Calculated properties

O atom adsorption on the (100) surface of cubic Cu in Fm-3m (non-reconstructed (9 -1 1) slab, steps ∥ [011], 11.4 Å terraces, 7.6 Å of step per O atom) was studied in r²SCAN+rVV10 on rescaled PBEsol geometries (remark: not checked against measurements; sensitive to the k-mesh; the binding is too near zero to tell its sign), where its energetic preference for the best step site over the best terrace site (positive for accumulation at steps) equals 0.00 eV, its change in step line energy upon O segregation from the terrace to the step edge equals 0 meV/Å, its log10 of the step-to-terrace site occupancy ratio (most stable site of each, dilute Boltzmann estimate at 25 °C) equals 0.0, its log10 of the step-to-terrace site occupancy ratio (most stable site of each, dilute Boltzmann estimate at 200 °C) equals 0.0 and its log10 of the step-to-terrace site occupancy ratio (most stable site of each, dilute Boltzmann estimate at 400 °C) equals 0.0.

NH adsorbed on θ-CuAl2(001) with Al termination was studied in optB88-vdW//rev-vdW-DF2 (remark: the same calculation in rev-vdW-DF2 missed its lab check), where its reaction energy of formation from gaseous NH3 and gaseous H2 equals -1.46 eV.

The initial uptake of bis(ethylcyclopentadienyl)ruthenium after the inhibitor 1,3-dimethylimidazol-2-ylidene (100 Pa; a layer with a one-molecule gap in each cell wherever it stays) on clean (100) face of TiN versus amorphous Si3N4 carrying 4.3 NH2 and 4.3 NH groups per square nanometer (precursor supplied at 10 Pa) was studied in transition-state theory on optB88-vdW//r²SCAN+rVV10 (no better than guessing on published processes) (remark: r2SCAN+rVV10 missed its lab check on sticking probabilities; first steps on ideal surfaces, not a film's selectivity; one patch of a glass that a learned potential made; the limits are for a further step that takes 1 s or no time; the slab has a lower form; this approach missed its lab check on selectivity; uptake on Si3N4 is rough; uptake on TiN(100) is rough), where its lower bound on log10 of the TiN(100):Si3N4 uptake-rate ratio at 150 °C equals 14.2 and its upper limit of log10 of the uptake rate on TiN(100) over that on Si3N4 at 150 °C equals 17.1.

Within r²SCAN with a full core hole, an O atom (neighbours Ga at 1.86 Å (which has 4 O), Zn at 1.99 Å (4 O), Zn at 2.00 Å (5 O), In at 2.42 Å (6 O); 2.08 Å from the defect) at an O vacancy (charge +2; the missing O was bonded to 2 In and 2 Zn; nearest metals Zn at 2.3 Å, In at 2.4 Å, Zn at 2.5 Å, In at 2.6 Å and Zn at 3.0 Å) in amorphous multicomponent oxide with In, Ga and Zn cations in a mole ratio of 5:1:6 (broadening = 1 eV, energy calibrated to expt. ZnO peak) (remark: not checked against measurements; a learned potential made the glass) is found to have an O K-edge absorption cross section at the 1st of 4 peaks of 1.13 Mb, a cross section at the 2nd of 4 maxima in the O K-edge NEXAFS of 0.74 Mb, an O K-edge NEXAFS cross section at the 3rd of 4 maxima of 0.53 Mb and an O K-edge absorption cross section at the 4th of 4 peaks of 0.50 Mb.

Within HSE06 hybrid DFT, an oxygen-for-carbon substitution next to an oxygen-for-carbon substitution in 4H-SiC (4H polytype, charge +1, spin 1/2, on the hexagonal site of C and the hexagonal site of C, about C1 symmetry, nucleus: Si with 4 C at 1.87 to 1.88 Å, 3.01 Å from the atom with the most spin) (remark: this charge is never the stable one; the isotropic part lacks core polarization) is found to have a Fermi-contact hyperfine coupling a for silicon-29 of -37.4 MHz and a silicon-29 dipolar hyperfine coupling constant (A∥ − A_iso)/2 of -3.61 MHz.

Within PBEsol ΔSCF on r²SCAN+rVV10 geometries, a surface Si atom (bonded to H, 4 Ni and Si, and to Al of the adsorbate; 0.1 Å below the adsorbate-free surface's top heavy atom) beside intact adsorbed AlH3(NMe3) on clean NiSi(010) surface (indexed in Pnma with b as the shortest axis) (coverage = 0.89/nm2) (remark: its lab check passed, but had no case like this; the thin slab distorts; the surface is metastable, as it has a lower form; at best metastable, as a reacted form is lower) is found to have a binding energy of the Si 2p3/2 photoemission line (zero at the Fermi level, calibrated using one measured line) of 99.90 eV and an EB(Si 2p3/2) − EB(substrate Si 2p3/2) of 0.13 eV.

wurtzite AlN ((0001) film at 0% biaxial strain) was studied in DFT-LDA (remark: the same calculation in r2SCAN+rVV10 missed its lab check), where its kt2 (electromechanical coupling) equals 8.0 %.

Within CCSD(T)//PBE0-D3(BJ), the gas-phase reaction Al(N(CH3)2)2(iPr-amd) → Al(CH3CH(CH2)NC(CH3)NCH(CH3)CH3)(N(CH3)2) + HN(CH3)2 (iPr-amd: N,N'-diisopropylacetamidinate) (remark: not checked against measurements) is found to have a ΔrH(298 K) of 212.9 kJ mol⁻¹.